{"formula": "AuAgIn", "sg": "R3m", "xc": "TPSS", "remark": "doubtful", "average band velocity magnitude at E_F [10⁵ m/s]": 9.661}
{"formula": "cesium copper sulfide CsCu3S2", "sg": "P-3m1", "case": "-3% uniaxial strain along [1-100]", "xc": "GGA-PBE", "directionally averaged hole effective mass (harmonic mean) [mₑ]": 0.709, "strain energy per atom [meV per atom]": 1.557, "axial stress under uniaxial loading (tensile positive) [GPa]": -0.531}
{"formula": "ordered In0.5Ga0.5Sb", "sg": "R-3m", "xc": "PET-MAD-S 1.6 (machine-learned potential)", "incompressibility [GPa]": 53}
{"formula": "In2PAs", "sg": "P3m1", "xc": "PBEsol+D3(BJ)", "c33 [GPa]": 125.3, "c44 [GPa]": 23.48, "Poisson's ratio (Hill)": 0.310, "empirical Vickers hardness estimate [GPa]": 4.359, "longitudinal sound velocity v_l (polycrystalline) [km/s]": 4.453, "isotropic aggregate V_S [km/s]": 2.336}
{"formula": "LaAgSTe", "sg": "P21/c", "case": "+1.6% biaxial strain in the (010) plane", "xc": "GGA-PBEsol", "calculated smallest valence-to-conduction band gap at the same k-point [eV]": 0.664}
{"formula": "CdZnNbVO7", "sg": "P1", "xc": "r2SCAN+rVV10", "directionally averaged hole effective mass (harmonic mean) [mₑ]": 2.568}
{"formula": "indium aluminum nitride In5AlN6", "sg": "P31m", "xc": "PBE+D2", "calculated smallest valence-to-conduction band gap at the same k-point [eV]": 0.349}
{"formula": "InGaAl2S5O", "sg": "P1", "case": "-3% biaxial strain in the (001) plane", "xc": "GGA-PBEsol", "directionally averaged hole effective mass (harmonic mean) [mₑ]": 0.991, "strain energy per atom [meV per atom]": 15.30, "direction-averaged in-plane stress σ_ip (positive for tension) [GPa]": -4.431}